Simulation summary

r²SCAN gives the Lomer edge dislocation in CdTe in F-43m (Burgers vector 1/2⟨110⟩, line along ⟨110⟩, glide plane (001), lowest core structure found, dipole array with cores 23 Å apart) (remark: not checked against measurements; the cell has little or no gap, so it may not be converged; microscopy shows another core structure; the crystal between the cell's cores is strongly sheared) a shortest Cd-Te bond length at the Cd core of 2.72 Å, a max. Cd-Te bond length, Cd core of 3.01 Å and a Cd–Cd bond distance in the Cd core of 2.62 Å.